We ran r2SCAN on Rh4ZrHf2Si4 (space group Immm) and found that its ρλ along the worst axis is 28.8 ×10⁻¹⁶ Ω m². When NiCoY3 (space group C2/m) is calculated with r2SCAN, the ρλ along the worst axis is 62.1 ×10⁻¹⁶ Ω m². We ran r2SCAN on Rh2Y2Ca (space group P4/mbm) and found that its ρλ along the worst axis is 26.9 ×10⁻¹⁶ Ω m². When RhNiScSi2 (space group I-4m2) is calculated with r2SCAN, the ρλ along the worst axis is 21.5 ×10⁻¹⁶ Ω m².